Simulation summary

RPBE predicts that rock-salt LiI has a highest phonon frequency as q → 0 including the nonanalytic term of 256 cm-1 and a LO phonon frequency at Γ of 256 cm-1.